First-principles data

polar orthorhombic ZrO2 containing Si on 6.25% of the cation sites in a planar arrangement, adjacent cation planes normal to the b axis being filled in turn, at zero stress, Zr30Si2O64 supercell without domain walls, tensor axes: 1 long axis, 3 along P (P = 0 in fluorite) | DFT (PBEsol) (remark: not checked against measurements) | elastic constant C44: 73 GPa | elastic constant C55: 58 GPa | elastic constant C66: 96 GPa
the gas-phase dissociative ionization e⁻ + BF2(NH3) → BF2 + NH3⁺ + 2 e⁻ | CCSD(T)//ωB97X-D3(BJ) (remark: not checked against measurements) | thermochemical threshold energy at 0 K: 10.87 eV
bare CoSi2(111), ending in a Si-Co-Si trilayer, C atom (in C4H12NSi; bonded to 2 H, N and C; one of 2 alike) of reacted SiH3(NEt2) (split into C4H12NSi (on Co and Si) and H (on Co and Si)), coverage 0.91 per nm² | r2SCAN ΔSCF on r2SCAN+rVV10 geometries (remark: its lab check passed, but had no case like this; other products may be lower) | core-level C 1s binding energy (from the Fermi level, calibrated to one measured line): 285.59 eV
amorphous Ga2O3 (a-Ga2O3), H atom (neighbours Ga at 1.55 Å (which has 4 O); nearest O at 2.52 and 2.56 Å) at an O vacancy holding one H (charge 0; as H on metal; the missing O was bonded to 3 Ga; nearest metals Ga at 1.2 Å, Ga at 1.8 Å, Ga at 2.5 Å, Ga at 3.1 Å and Ga at 3.2 Å) | LAK on r2SCAN geometries (remark: a learned potential made the glass; this form is never the stable one in HSE06) | net s spin on the atom (in its PAW sphere): 0.004 electrons
the gas-phase dissociative ionization e⁻ + ZnMe → Zn⁺ + CH3 + 2 e⁻ | B2GP-PLYP-D3(BJ)//ωB97X-D3(BJ) (remark: not checked against measurements) | thermochemical threshold energy at 0 K: 9.90 eV
gaseous W(OH)3, name: trihydroxotungsten | B2GP-PLYP-D3(BJ)//ωB97X-D3(BJ) (remark: not checked against measurements; a ground state's spin is unsure) | vertical ionization energy: 7.59 eV | adiabatic ionization energy: 6.19 eV
m-hafnia, Ni substituting for Hf, spin magnetic moments of 2 and 1 μB in charge states +2 and +1, respectively | HSE06 hybrid DFT (remark: the same atoms are lower as another defect) | mass-weighted displacement ΔQ between the charge states (+2/+1): 2.99 amu^½ Å | largest displacement of an atom between the charge states (+2/+1): 0.14 Å
gaseous MnCp2, name: bis(cyclopentadienyl)manganese | ωB97X-D3(BJ) (remark: a ground state's spin is unsure) | zero-point energy: 4.636 eV
bixbyite In2O3 (Ia-3), C on O's site next to a vacancy of O, charge +1, spin 1/2, about C1 symmetry, nucleus: In with 5 O at 2.18 to 2.26 Å and 1 C at 2.21 Å, 2.21 Å from the atom with the most spin | HSE06 hybrid DFT (remark: this charge is never the stable one; the isotropic part lacks core polarization) | principal ¹¹⁵In hyperfine value (smallest in size): -60.2 MHz | principal ¹¹⁵In hyperfine value (middle in size): -82.9 MHz | principal ¹¹⁵In hyperfine value (largest in size): -84.4 MHz
clean Cu(111) surface, reaction PhPO3H2 → C6H6O3P* + H* (by C-H scission; PhPO3H2 = phenylphosphonic acid), surface cell area 0.88 nm² | optB88-vdW//r2SCAN+rVV10 (remark: not checked against measurements) | reaction energy (from the separated reactants to the adsorbed products): 0.02 eV
gas-phase reaction TeH(NCO) → TeH + NCO | CCSD(T)//PBE0-D3(BJ) (remark: not checked against measurements; spin-orbit coupling is treated only roughly) | bond dissociation enthalpy at 298 K: 234.2 kJ/mol
a-SiO2 slab with 4.1 surface OH per nm², reaction O-H* + TiI4 → O-TiI3* + HI, in-plane cell area 1.45 nm², pressure of the gas 10 Pa | transition-state theory on HSE06-D3(BJ)//r2SCAN+rVV10 (remark: not checked against measurements; one patch of a glass that a learned potential made; the slab has a lower form) | Arrhenius activation energy of desorption of the gaseous product (250 °C): 0.25 eV | log10 of the rate constant of desorption of the gaseous product in s⁻¹ (250 °C): 11.9